{"formula": "amorphous Al2O3 with 7.2 OH per nm²", "case": "band of the antisymmetric Al-O stretch of O bonded to three Al and Hf (mixed with the motion of the slab's own bonds; one mode per cell) at the reacting site after the step O-H* + HfCl4 → O-HfCl3* + HCl, 1.1 nm² cell", "xc": "DFT (PBEsol)", "remark": "not checked against measurements; one small patch, and a learned potential made the glass; other bonds also changed, which the equation doesn't show; the product may have lower forms", "integrated IR absorption intensity per cell, polarised along the surface normal [km/mol]": 2.4}
{"formula": "gas-phase dissociative electron attachment e⁻ + Pd(MeCp)(allyl) → Pd(MeCp) + allyl⁻", "xc": "r2SCAN-D4//ωB97X-D3(BJ)", "remark": "not checked against measurements", "0 K thermochemical threshold energy [eV]": 2.77}